Calculated properties

ordered Si<sub>0.5</sub>Ge<sub>0.5</sub>C (space group Cm, No. 8) was studied in DFT-HSE06, where its ΔE<sub>mix</sub> vs. P63mc SiC and P63mc GeC equals 6.972 meV/atom.